r2SCAN gives 193Ir Mössbauer spectroscopy of potassium iridium arsenide (KIr2As2) (I4/mmm) an iridium isomer shift referenced to metallic iridium of -0.76 mm/s.
r2SCAN predicts that the 193Ir Mössbauer spectrum of Ba2IrO4 (P4/mmm) has an iridium isomer shift referenced to metallic iridium of 1.80 mm/s.
r2SCAN predicts that 193Ir Mössbauer spectroscopy of intermetallic BaIr2Al9 (P6/mmm) has an iridium isomer shift referenced to metallic iridium of 0.95 mm/s.
r2SCAN gives the 193Ir Mössbauer spectrum of YZrRhIr (P4mm) an iridium isomer shift referenced to metallic iridium of 1.52 mm/s.